First-principles data

crystal  case  method  remark  lower bound of log10 of the TiSi2(001)-to-SiO2 uptake-rate ratio at 150 °C  lower bound of log10 of the TiSi2(001)-to-SiO2 uptake-rate ratio at 250 °C  lower bound of log10 of the TiSi2(001)-to-SiO2 uptake-rate ratio at 350 °C  log10 of the TiSi2(001)/SiO2 uptake rate ratio, upper limit, at 150 °C  log10 of the TiSi2(001)/SiO2 uptake rate ratio, upper limit, at 250 °C  log10 of the TiSi2(001)/SiO2 uptake rate ratio, upper limit, at 350 °C
bare C54-TiSi2(001) vs. a-SiO2 (4.1 OH/nm²)  initial uptake of HfCl4 after the inhibitor ethanol (100 Pa; a layer with a one-molecule gap in each cell wherever it stays), precursor pressure at the surface 10 Pa  transition-state theory on rev-vdW-DF2//r2SCAN+rVV10 (no better than guessing on published processes)  this method missed its lab check on sticking probabilities; first steps on ideal surfaces, not a film's selectivity; one patch of a glass that a learned potential made; the limits are for a further step that takes 1 s or no time; the slab has a lower form; this approach missed its lab check on selectivity; uptake on TiSi2(001) is rough  -7.4  -9.0  -9.7  0.1  0.4  1.0